DFT results

HSE06 hybrid DFT gives Ga2GeTe (I-42d) a calculated least direct gap of 1.03 eV. r2SCAN+rVV10 predicts that KBi (P212121) has a density of 5.11 g/cm³, an energy above competing phases of -22 meV/atom and a cohesive energy of 2.21 eV/atom.